Computed values

compound	space group	case	functional	remark	result
PdCl2 (bulk)	Pnnm	etch reaction PdCl2(s) + en(g) → PdCl2(en)(g) (en = ethylenediamine)	RPBE//r2SCAN+rVV10	only r2SCAN+rVV10 has a lab check's verdict	overall reaction energy per atom removed -0.87 eV
aqueous cleavage of the Si-O bond of Si(OH)3-OAs(OH)2 (a cluster model of arsenic-doped oxide) by water (helped by NH3)	-	3 further explicit waters, etchant at 1 mol/L, associative path	PBE0-D3(BJ)/SMD//B3LYP-D4	this method missed its lab check	ΔG‡ at 25 °C (maximum rise in G from the reactants or any prior minimum) 52.8 kJ/mol; log10 of the per-bond transition state theory rate in s⁻¹ at 25 °C in 1 M etchant 3.5
a-In-Ga-O (cation ratio In:Ga = 1:2)	-	O atom (bonded to 1 In and 2 Ga at 1.83 to 2.31 Å), defect-free, quenched sample 6	r2SCAN with semicore states	such values missed their lab check; a learned potential made the glass	NQCC C_Q for ¹⁷O 4.82 MHz
(101) surface of α-cristobalite SiO2 with 4.9 Q³ silanols per nm²	-	reaction O-H* + Al2Me6 → O-Al2Me5* + CH4 (first ligand exchange), 1.63 nm² cell	RPBE//r2SCAN+rVV10	not checked against measurements	E_ads before reaction (negative = bound) 0.31 eV; reaction energy from separated reactants to separated products -1.59 eV; reaction energy from separated reactants to separated products at the most favorable site found -1.54 eV; ΔE (separated reactants → adsorbed products, before desorption) -1.26 eV; energy change on desorption of the product molecule (adsorbed → gas) -0.33 eV
reaction HF + [Si(O)(OSiH3)3]⁻ → SiH3(OH) + [Si(O)F(OSiH3)2]⁻ in aqueous solution	-	undissociated molecules at 1 mol/L in pure water, no explicit solvent	DLPNO-CCSD(T)/CBS//B3LYP-D4 plus ωB97M-V/SMD solvation	checked against only a few measurements; the continuum hydrates HF too weakly; continuum solvation is poor at so high a charge	change in Gibbs energy on reaction at 25 °C -36.3 kJ/mol
amorphous HfO2 with 6.7 OH per nm²	-	band of the bend of OH bonded to two Hf (the 4th highest in wavenumber of 4 such; one mode per cell) at the reacting site after the step O-H* + MoO2Cl2 → O-MoO2Cl* + HCl, 1.2 nm² cell	r2SCAN+rVV10	one small patch, and a learned potential made the glass; the product may have lower forms	assigned motion's contribution to the vibrational band 73 %
AlN(0001), with three F for every four top Al atoms	-	C atom (in C2H6Ga; bonded to 3 H and Ga, and to Al of the surface) of reacted GaMe3 (split into C2H6Ga (on Al and F) and CH3 (on Al)), coverage 1.00 per nm²	r2SCAN ΔSCF on r2SCAN+rVV10 geometries	its lab check passed, but had no case like this; the slab has an unscreened polarization field; the slab's own field lowers the top's lines by roughly 0.55 eV against the substrate's; other products may be lower	C 1s binding energy (referenced to the vacuum level of the adsorbate-free surface, calibrated to one measured line) 290.47 eV
AlCl2–Cl bond-breaking step AlCl3* → AlCl2* + Cl* on Al-terminated Al3Ta(110) with 8.6 CH3O nm⁻² preadsorbed	-	1.4 nm² cell	harmonic transition-state theory on rev-vdW-DF2	this method missed its lab check on clean surfaces' barriers; the surface itself rearranges; the layer rearranges into a lower form than its reference; it may split as it lands; the saddle has no imaginary mode on a rigid slab; counts from the reactant's rearranged layer; the top may be too high, as its layer is in a higher form than the reactant's; may be too fast, as any rise to the separated fragments isn't counted	lg(k_fwd/s⁻¹) at 200 °C -5.8; lg(k_fwd/s⁻¹) at 300 °C -3.0; lg(k_fwd/s⁻¹) at 400 °C -1.0
reaction (CH3)2NNH2* → N(CH3)2* + NH2* on Ru(0001) precovered with 2.9 tmm per nm²	-	1.02 nm² cell, tmm: trimethylenemethane	RPBE//rev-vdW-DF2	the reactant is unbound in this method, so this means little	barrier height from the adsorbed reactant to the transition state 0.83 eV
β-gallium oxide	C2/m	(Mg_Ga–Mg_Ga) defect complex, charge +1, spin 3/2, on the Ga site with 6 O at a mean 2.00 Å and the Ga site with 6 O at a mean 2.00 Å, about C1 symmetry, nucleus: Mg with 6 O at 2.01 to 2.15 Å, part of the defect, 3.58 Å from the atom with the most spin	DD-PBE0 on HSE06 geometries	the isotropic part lacks core polarization	²⁵Mg Fermi contact term a_iso 0.58 MHz; anisotropic ²⁵Mg hyperfine coupling constant b (A∥ = a + 2b) -0.07 MHz
β-Si3N4(0001) with NH2 and NH coverages of 6.0 and 6.0 nm⁻²	-	band of the rock of CH2 bonded to C and Ru (mixed with the rock of CH3 bonded to C; twist of CH2 bonded to C and Ru; one mode per cell) at the reacting site after the step Ru(dmbd)(CO)3 → Ru(dmbd)(CO)2* + CO (dmbd = 2,3-dimethylbutadiene), 1.5 nm² cell	r2SCAN+rVV10	the product may have lower forms	assigned motion's contribution to the vibrational band 27 %
clean (110)-oriented GaP surface	-	reaction PH2C(CH3)3(g) → PHC(CH3)3* + H* (dissociative adsorption; PHC(CH3)3 goes to the Ga atom and H to the P atom) at two bonded surface atoms (bare Ga and bare P), 1.25 nm² cell	transition-state theory on RPBE//r2SCAN+rVV10	r2SCAN+rVV10 missed its lab check on barriers	log10 of the first-order rate constant in s⁻¹ for barrier crossing from the adsorbed state at 400 °C 4.5; log10 of the first-order rate constant in s⁻¹ for barrier crossing from the adsorbed state at 550 °C 6.1; log10 of the first-order rate constant in s⁻¹ for barrier crossing from the adsorbed state at 700 °C 7.2
amorphous In-Ga oxide (In:Ga = 1:1)	-	Ga atom (bonded to 5 O; 2.66 Å from the defect) at an O vacancy with one H 3.0 Å away (charge +1; as H on metal; the missing O was bonded to 2 In and 2 Ga; the metals nearest to the vacant site are In at 2.2 Å, Ga at 2.4 Å, Ga at 2.4 Å, In at 2.8 Å and Ga at 3.4 Å)	LAK on r2SCAN geometries	such values missed their lab check; a learned potential made the glass; the sign means little, as η is near 1	⁷¹Ga quadrupolar coupling constant C_Q 13.9 MHz
Ir(111) (clean surface)	-	ordered monolayer of the phosphonic acid C11H23O3P (R-PO(OH)2 → RPO3H* + ½ H2, R = undec-10-enyl), 5.24 molecules per nm², 1 per cell	optB88-vdW on rev-vdW-DF2 geometries	not checked against measurements; a thicker slab probably binds a little more strongly	reaction energy per molecule relative to the uncoated surface and gas-phase molecules (negative = favorable) -2.46 eV
diamond(001)-2×1 with the rest of the surface covered by H	-	reaction PH3(g) → PH2* + H* (dissociative adsorption) at the two atoms of one dimer (bare C and bare C), 1.01 nm² cell	r2SCAN+rVV10	-	change in activation energy on including ZPE, with the adsorbed state as the initial state -0.11 eV; ZPE correction to the apparent activation barrier, measured from the separated reactants -0.07 eV; ZPE(adsorbed state before reaction) − ZPE(separated reactants) 0.04 eV; ZPE contribution to the overall reaction energy, from the separated reactants to the product 0.20 eV
potassium tantalate	Pm-3m	cubic perovskite structure, in shear on (001) along [110], other stresses relaxed	r2SCAN meta-GGA	past the first instability in r2SCAN	change in volume when sheared to 49% strain 5.9 %
C vacancy with added 4 H near the interface of SiO2 on the polar faces of 4H-SiC	-	3.8 Å into the 4H-SiC from interface 1, the Si face, (0001), of 4H-SiC against SiO2	r2SCAN meta-GGA	one site in one model; not checked against measurements	−ΔE for the capture of 4 free H atoms, with q = +2 before and after capture 8.18 eV; −ΔE for the capture of 4 free H atoms, with q = +1 before and after capture 8.12 eV; −ΔE for the capture of 4 free H atoms, with q = 0 before and after capture 10.12 eV; binding energy (positive if bound) relative to 4 free H atoms (Fermi level at the VBM of 4H-SiC) 8.18 eV; binding energy (positive if bound) relative to 4 free H atoms (Fermi level at mid-gap of 4H-SiC) 10.11 eV; binding energy (positive if bound) relative to 4 free H atoms (Fermi level at the CBM of 4H-SiC) 9.21 eV
baddeleyite (zirconia)	-	(Ge_Zr–Ge_Zr) defect complex, charge -1, spin 1/2, about C1 symmetry, nucleus: O with 3 Zr at 2.13 to 2.18 Å, 2.54 Å from the atom with the most spin	HSE06 hybrid DFT	this charge is never the stable one	¹⁷O hyperfine coupling (A_xx + A_yy + A_zz)/3 -72.7 MHz; A_dip(¹⁷O) (A∥ = A_iso + 2A_dip) -12.8 MHz; electric quadrupole interaction constant eQV_zz/h of O-17 -0.58 MHz; η 0.08; net unpaired spin inside the atomic Voronoi polyhedron 0.093 electrons; s-projected spin magnetization within the atom's PAW sphere 0.009 electrons
a-Ga-Zn-O (cation ratio Ga:Zn = 1:2)	-	Ga atom (bonded to 4 O at 1.81 to 1.88 Å) (the lower in coupling of 2 such), defect-free, quenched sample 6	r2SCAN with semicore states	such values missed their lab check; a learned potential made the glass; the sign means little, as η is near 1	⁷¹Ga quadrupolar coupling constant C_Q 13.6 MHz
a-InGaZnO (In:Ga:Zn = 2:1:1)	-	Zn atom (bonded to 3 O and 1 H; to 3 O without the defect; 1.73 Å from the defect) at an O vacancy with one H 2.3 Å away (charge -1; as H on metal; the missing O was bonded to 1 In, 1 Ga and 1 Zn; the metals nearest to the vacant site are Ga at 1.6 Å, In at 1.8 Å, Zn at 2.6 Å, Zn at 2.9 Å and Ga at 3.4 Å)	r2SCAN meta-GGA	such values missed their lab check; a learned potential made the glass; metals trap two of the electrons, and in HSE06 such forms are almost never as stable as charge +1	QCC C_Q for Zn-67 -21.0 MHz; quadrupole asymmetry parameter η 0.58
a-In-Ga-O (cation ratio In:Ga = 1:5)	-	O atom (bonded to 3 Ga at 1.83 to 2.04 Å) (the lower in coupling of 2 such), defect-free, quenched sample 3	LAK on r2SCAN geometries	such values missed their lab check; a learned potential made the glass	NQCC C_Q for ¹⁷O 5.13 MHz
alpha-alumina	-	(Zn_Al–N_O) defect complex, charge -1, spin 1/2, about C1 symmetry, nucleus: O with 3 Al at 1.82 to 1.92 Å and 1 Zn at 1.96 Å, 2.9 Å from the atom with the most spin	HSE06 hybrid DFT	-	oxygen-17 hyperfine interaction tensor eigenvalue closest to zero -8.70 MHz; ¹⁷O A-tensor eigenvalue of intermediate magnitude -8.85 MHz; largest-magnitude principal value of the ¹⁷O hyperfine tensor -22.8 MHz; core spin-polarisation contribution to A_iso(¹⁷O) 3.52 MHz
an O vacancy near the interface of SiO2 on Si(111)	-	0.6 Å into the amorphous SiO2 from interface 1, at a site bonded to 2 Si	r2SCAN meta-GGA	one site in one model; one charge is only metastable; the same calculation in HSE06 missed its lab check	Fermi energy relative to the Si VBM at which charge states +1 and 0 are equally stable -1.15 eV
ZrSiO4 with an amorphous structure	-	one H2 molecule	transition-state theory on r2SCAN on r2SCAN+rVV10 geometries	not checked against measurements; a learned potential made the glass; uncertain by an order of magnitude or more; a real film may be far more permeable	base-10 logarithm of the dilute-gas permeability P in mol/(m s Pa) at 25 °C, median across 5 cells -33.2; base-10 logarithm of the dilute-gas permeability P in mol/(m s Pa) at 200 °C, median across 5 cells -25.7; base-10 logarithm of the dilute-gas permeability P in mol/(m s Pa) at 400 °C, median across 5 cells -21.9; base-10 logarithm of the dilute-gas permeability P in mol/(m s Pa) at 900 °C, median across 5 cells -18.2
Si0.5Ge0.5(100)-(2×1), with one H on each dimer atom	-	band of the antisymmetric C-H stretch of CH2 bonded to C and N (one mode per cell) at the reacting site after the step Si-H* + Hf(NEtMe)4 → Si-Hf(NEtMe)3* + HNEtMe, 1.2 nm² cell	DFT (PBEsol)	one random arrangement of the alloy; the product may have lower forms	average interatomic distance in the bonds that stretch 1.116 angstrom
a Mo vacancy near the interface of amorphous SiO2 on monolayer MoS2	-	3.1 Å into the monolayer MoS2 from interface 1, at a site bonded to 6 S	HSE06+D3(BJ)	one site in one model; the carrier is trapped on other atoms nearby; a broken-symmetry spin state; this method missed its lab check	isotropic Mo-95 hyperfine coupling constant of the atom with the largest spin density, charge state -1 56.4 MHz
cyclo[CCHCHCHCH] adsorbed on Si-terminated IrSi(011) (axes b < a < c) precovered with 15.3 Si per nm²	-	1.57 nm² cell	RPBE//rev-vdW-DF2	the same calculation in rev-vdW-DF2 missed its lab check on clean surfaces; the surface itself rearranges; an adsorbed state may be short-lived; the layer is metastable	E_form using CH4 gas and H2 gas as references 6.45 eV; E_ads − E_ads(clean surface), positive if weaker -0.56 eV
TaN	P-62m	Si migration by the vacancy mechanism, on Ta's site, paired with a vacancy of Ta	optB86b-vdW on r2SCAN geometries	not checked against measurements; may not be converged with the cell's size	solute–vacancy binding energy (positive = attractive) -0.03 eV
thermal ALD of copper on Cu(111) from Cu(acac)(P(CH3)3) then SiH(CH3)3	-	doses: 10 Pa for 2 s then 100 Pa for 10 s, with 5 s purges, acac: acetylacetonate	a mean-field microkinetic model on r2SCAN+rVV10//rev-vdW-DF2 (worse than guessing on published processes)	this model missed its lab check; the model has no sink for the precursor's carbon, so any that stays limits growth; unlimited, CVD-like growth from an endless supply of gas, with solid SiO2 favoured; not yet steady	net GPC (Cu, 100 °C) 140 atoms/nm²
a-InGaZnO (In:Ga:Zn = 1:4:1)	-	O atom (bonded to 1 In, 1 Ga and 2 Zn; 3.88 Å from the defect) at interstitial H (charge +1; as a hydroxyl; nearest metals Ga at 2.4 Å, Zn at 2.5 Å, In at 2.6 Å, In at 2.8 Å and Zn at 3.4 Å)	r2SCAN meta-GGA	such values missed their lab check; a learned potential made the glass	NQCC C_Q for ¹⁷O 4.21 MHz; quadrupole asymmetry parameter η 0.33
the gas-phase protolysis IrCl3 + (CH3)3CNH2 → Ir((CH3)3CNH)Cl2 + HCl	-	-	PW6B95-D3(BJ)//ωB97X-D3(BJ)	the same calculation in ωB97M-V missed its lab check on activation energies; strong spin-orbit coupling is left out	activation enthalpy ΔH‡ at 298 K for the singlet pathway from isolated reactants -7.9 kJ/mol
wurtzite ZnO with Cd on 25% of the cation sites	-	(0001) film at -1% biaxial strain, one quasi-random Zn36Cd12O48 cell, lowest unconstrained path found for polarization reversal in 48 formula units	DFT (PBEsol)	not checked against measurements	polarisation switching barrier 57.7 meV per formula unit